HSE06 hybrid DFT predicts that SrLuCuSe3 (space group Cmcm) has a theoretical band gap of 1.95 eV.

HSE06 hybrid DFT gives GaTaO3 (space group R-3) a theoretical band gap of 2.09 eV.